Simulation summary

Calculations on one additional Cl atom incorporated in an amorphous W$_2$N matrix (in one cell, at the most stable site, with nearby atoms W 2.54, W 2.56, W 2.63, N 2.79, N 2.82, W 3.00, W 3.13, W 3.17 Å away, without zero-point energy) with PBEsol on rescaled r2SCAN geometries (remark: not checked against measurements; the glass itself settled at a site, which makes this unsure; a cell of the glass isn't fully settled; a most stable site has a host atom moved to another place, and a lower one may have been missed; a learned potential made the glass) yield a solution energy per atom at the most stable site relative to Cl$_2$ gas of -0.36 eV. With PBEsol on rescaled r2SCAN geometries, we obtain for one additional N atom incorporated in an amorphous Ti$_{35}$Si$_{22}$N$_{43}$ matrix (in one cell, at the most stable site, with nearby atoms Si 1.69, Ti 1.98, Ti 2.04, Ti 2.11 Å away, without zero-point energy) (remark: not checked against measurements; a learned potential made the glass) a solution energy per atom at the most stable site relative to N$_2$ gas of -1.55 eV.